{"formula": "rutile-type TiO2 with 2 substitutional Al on the Ti sublattice and 1 vacancy on the O sublattice per 16-formula-unit cell", "case": "lowest arrangement found, (110) film at -2% biaxial strain, space group Fmm2, the ideal rutile cell's axes a ≤ b, single domain at 0 K and fixed strain", "xc": "DFT-PBEsol", "remark": "the same calculation in r2SCAN+rVV10 missed its lab check; the rutile cell can't hold a distortion that may lower it; for one orientation of the dopants; undoped rutile TiO2 comes out much too soft", "minimum principal static relative permittivity": 36.3, "middle eigenvalue of the static dielectric tensor": 36.4, "maximum static dielectric eigenvalue ε_max": 131}
{"formula": "the reaction CH2C(C)NCHC* + O* → CHC(C)NCHC* + OH* on Ni(111)", "xc": "rev-vdW-DF2", "length of the breaking C-H bond in the transition state [Å]": 1.51, "transition-state H–O distance for the bond being formed [Å]": 1.24, "magnitude of the TS imaginary frequency with the slab atoms held fixed [cm^-1]": 1598, "transition-state net Bader charge of the adsorbate [e]": -1.73, "ZPE correction to the forward barrier [eV]": -0.15}
{"formula": "dissociative (e,2e) reaction of gas-phase SbOCl leading to neutral SbO and the Cl⁺ ion", "xc": "B2GP-PLYP-D3(BJ)//ωB97X-D3(BJ)", "remark": "not checked against measurements", "thermochemical threshold at 0 K [eV]": 16.23}
{"formula": "CuS2", "sg": "Pnnm, #58", "case": "orientation-averaged, single crystal, diffuse surface scattering (p = 0)", "xc": "r²SCAN + a Boltzmann size-effect model", "remark": "not checked against measurements; its bulk resistivity comes from a calculation that missed its lab check", "ρ(295 K) of a square wire, w = h = 5 nm [μΩ cm]": 47.8, "ρ(295 K) of a square wire, w = h = 10 nm [μΩ cm]": 34.6, "ρ(295 K) of a square wire, w = h = 20 nm [μΩ cm]": 28.2, "ρ(295 K) of a square wire, w = h = 50 nm [μΩ cm]": 24.6}
{"formula": "gas-phase dissociative electron attachment e⁻ + Au(PMe3) → Au⁻ + PMe3", "xc": "B2GP-PLYP-D3(BJ)//ωB97X-D3(BJ)", "remark": "not checked against measurements", "thermochemical threshold at 0 K [eV]": -0.66}
{"formula": "aqueous cleavage of the Ga-N bond of [Ga(OH)3-NH2]⁻ (a cluster model of GaN in an alkali) by water", "case": "hydrolysis in pure water, 3 additional explicit water molecules", "xc": "PBE0-D3(BJ)/SMD//B3LYP-D4", "remark": "this method missed its lab check; the change with temperature is unreliable; the metal has fewer neighbors than in many solids, so may react far more easily than its film; the metal may hold too few waters; ωB97M-V's barriers on metals are below measured ones", "base-10 logarithm of the per-bond Eyring rate (s⁻¹) in neat water at 80 °C": 12.4, "base-10 logarithm of the per-bond Eyring rate (s⁻¹) in neat water at 160 °C": 12.7}
{"formula": "second transition state of Si-O bond rupture in the wet etching of SiO2 by aqueous OH⁻ (cluster model Si(OH)3-OSi(OH)3)", "case": "1 further explicit water, etchant at 1 mol/L, associative path; at this point: Si-O breaks", "xc": "ωB97M-V/SMD//B3LYP-D4", "Si-O Wiberg bond order (bond to the leaving group)": 0.26, "IAO partial charge of the central Si [e]": 1.89, "q_IAO(leaving O) [e]": -1.05}
{"formula": "amorphous SiO2 with 4.1 OH per nm²", "case": "reaction O-H* + TiI4 → O-TiI3* + HI, 1.45 nm² cell, gas at 10 Pa", "xc": "transition-state theory on r²SCAN+rVV10", "remark": "not checked against measurements; one patch of a glass that a learned potential made; the slab has a lower form", "E_a,des of the gaseous product at 250 °C (Arrhenius) [eV]": 0.15, "log10 of the product desorption prefactor in s⁻¹ (250 °C)": 14.3, "log10 of the first-order rate constant for desorption of the gaseous product in s⁻¹ at 250 °C": 12.8}
{"formula": "Ir7Sc4Si6", "sg": "Im-3m, #229", "case": "relaxed using the r2SCAN functional", "xc": "HSE06 + Boltzmann transport with a constant mean free path", "remark": "the same calculation in r2SCAN missed its lab check; the mean Hall coefficient's sign depends on the scattering that is assumed", "apparent Hall density at T = 295 K based on the magnitude of the average R_H [×10²² cm⁻³]": 6.92, "Hall mobility per nm of mean free path at 295 K [cm² V⁻¹ s⁻¹]": 0.355}
{"formula": "gaseous borazine", "case": "B atom (bonded to H and 2 N; one of 3 alike), gas phase, single molecule", "xc": "r²SCAN ΔSCF on r²SCAN+rVV10 geometries", "binding energy E_b of the boron 1s level with respect to the vacuum level on a scale anchored to one measured peak [eV]": 196.15, "ΔBE(B 1s) vs. gas-phase BCl3 (reference B bonded to 3 Cl) [eV]": -3.83, "B 1s BE shift, initial-state part (reference: B bonded to 3 Cl in gas-phase BCl3) [eV]": -4.22, "core-hole screening part of the B 1s CLS relative to B coordinated to 3 Cl in an isolated BCl3 molecule [eV]": 0.39}
{"formula": "hydroxylated (-111) face of monoclinic-phase HfO2 bearing 2.3 terminal and 2.3 bridging OH groups per square nanometer", "case": "C atom (in CH3O3S; bonded to 3 H and S) of the adsorbed product of the step OH* + MeSO3H → O3SMe* + H2O, coverage 0.76 × 10¹⁴ cm⁻²", "xc": "HSE06 ΔSCF on r²SCAN+rVV10 geometries", "remark": "not checked against measurements; the product may have lower forms", "shift in carbon 1s binding energy from that of carbon bonded to 3 H and S in methanesulphonic acid vapour [eV]": -0.84}
{"formula": "bare α-Al2O3(0001)", "case": "ordered monolayer of the phosphonic acid C12H24F3O3P (R-PO(OH)2 → RPO3H* + H*, R = 12,12,12-trifluorododecyl, H* on a surface anion), 3.83 molecules per nm², 3 per cell", "xc": "optB88-vdW on rev-vdW-DF2 geometries", "remark": "this kind of calculation missed its lab check; such changes were mostly too negative; includes a rearrangement of the surface", "vacuum level shift ΔE_vac on coating, excluding band bending [eV]": 0.54}
{"formula": "polar orthorhombic (Pca21) Hf0.5Zr0.5O2 with Cr on 6.25% of the cation sites and compensating vacancies on 1.56% of the O sites", "case": "stress-free, Hf15Zr15Cr2O63 SQS supercell, one configuration", "xc": "r²SCAN+rVV10", "remark": "not checked against measurements", "lattice parameter a [Å]": 5.242, "b lattice parameter [Å]": 5.030, "c [Å]": 5.048}
{"formula": "TaCl2Br⁻ + Br dissociation channel of electron attachment to an isolated TaCl2Br2 molecule", "xc": "B2GP-PLYP-D3(BJ)//ωB97X-D3(BJ)", "remark": "not checked against measurements", "thermochemical threshold at 0 K [eV]": 2.49}
{"formula": "transition state 2 for aqueous-phase rupture of the Si–O bond by HF plus H3O⁺ in a SiF3-OSiF3 cluster representing SiO2", "case": "3 further explicit waters, etchant at 1 mol/L, its parts already together, associative path; at this point: Si-O forms", "xc": "B3LYP-D4/C-PCM", "Si-O bond distance (bond to the leaving group) [Å]": 1.691, "abs(ν_imag) [cm^-1]": 48, "silicon–oxygen separation along the forming bond [Å]": 2.949, "angle θ between the incipient bond and the bond to the leaving group (LG) [degrees]": 73}
{"formula": "thermal ALD of Ir on Ir(111) from IrH(PF3)4, then H2O", "case": "doses: 10 Pa for 2 s then 100 Pa for 10 s, with 5 s purges", "xc": "a mean-field microkinetic model on optB88-vdW//rev-vdW-DF2 (worse than guessing on published processes)", "remark": "this model missed its lab check; no growth of Ir; that may be false, as this functional puts deposition too far uphill; not yet steady", "net Ir GPC at 100 °C [atoms/nm²]": 0.0085}
{"formula": "single N atom adsorbed on Ta(110)", "xc": "transition-state theory on RPBE with r²SCAN+rVV10's prefactor", "remark": "the same calculation in r2SCAN+rVV10 missed its lab check on barriers", "per-path rate constant for hopping in the lowest-barrier direction at 25 °C [s⁻¹]": 2.5e-09, "per-path rate constant for hopping in the lowest-barrier direction at 100 °C [s⁻¹]": 5.2e-05, "per-path rate constant for hopping in the lowest-barrier direction at 250 °C [s⁻¹]": 4.2, "per-path rate constant for hopping in the lowest-barrier direction at 400 °C [s⁻¹]": 2300}
{"formula": "gaseous CrOF4⁺", "case": "doublet, rearranged, cation of: tetrafluorooxochromium", "xc": "ωB97X-D3(BJ)", "Hirshfeld charge on Cr [e]": 1.01, "Hirshfeld charge on O [e]": 0.15, "minimum Hirshfeld charge on a single F atom [e]": -0.13, "highest q_Hirshfeld among the F atoms [e]": 0.21, "Hirshfeld atomic spin population of chromium": 1.74, "Hirshfeld atomic spin population of oxygen": -0.70}
{"formula": "amorphous InGaZnO4 of low density (4.75 g/cm³)", "case": "Zn atom (bonded to 4 O; 3.22 Å from the defect) at interstitial H (charge -1; as a hydroxyl; nearest metals Zn at 2.4 Å, In at 2.6 Å, In at 2.6 Å, In at 2.9 Å and Zn at 3.2 Å)", "xc": "DFT-r2SCAN", "remark": "not checked against measurements; a learned potential made the glass; it may ionize in a larger cell; metals trap two of the electrons, and in HSE06 such forms are almost never as stable as charge +1; without the cell's charged background, about 0.2 eV higher per unit of positive charge; with the core hole its sign may differ", "initial-state Zn 1s core-level shift (CLS) from the mean Zn binding energy in the defect-free film [eV]": -0.48, "initial-state ΔBE(Zn 1s) vs. the same atom without the defect [eV]": -0.32}
{"formula": "NiSi", "sg": "Pnma", "case": "free-standing 0.77 nm thick (100) film, 12 atomic layers, both faces Si-terminated and cut 0.87 Å above the next Ni layer, with 5.4 O atoms/nm² adsorbed in an ordered layer on the top face", "xc": "RPBE on rescaled r²SCAN geometries", "remark": "this method missed its lab check on elements' work functions", "WF (avg. of top and bottom faces) [eV]": 5.27}
{"formula": "gas-phase reaction ZnMe(OH) → Zn(OH) + Me", "xc": "a collision-limit estimate on PBE0-D3(BJ)", "remark": "not checked against measurements", "log10(k∞,max/s⁻¹) at 200 °C": -16.5, "log10(k∞,max/s⁻¹) at 300 °C": -10.6, "log10(k∞,max/s⁻¹) at 400 °C": -6.4}
{"formula": "gaseous Ru(allyl)2", "case": "name: bis(allyl)ruthenium", "xc": "B2GP-PLYP-D3(BJ)//ωB97X-D3(BJ)", "remark": "not checked against measurements; a ground state's spin is unsure", "vertical ionization energy [eV]": 7.08, "ionization energy (adiabatic) [eV]": 6.61, "adiabatic electron affinity [eV]": 1.17}
{"formula": "splitting of Al(CH3)3* into Al(CH3)2* and CH3* on Al-terminated γ-TiAl(110)", "xc": "RPBE//rev-vdW-DF2", "activation energy from the adsorbed reactant [eV]": 0.02, "E_TS − E(gas-phase reactant) [eV]": -0.12}
{"formula": "gaseous tBuSH", "case": "name: tert-butanethiol", "xc": "ωB97M-V//ωB97X-D3(BJ)", "remark": "the ion is at best metastable", "S(3p) character of the attached electron's orbital after anion fragmentation [%]": 98, "√⟨r²⟩ for the orbital holding the added electron in the fragmented anion [Å]": 1.4}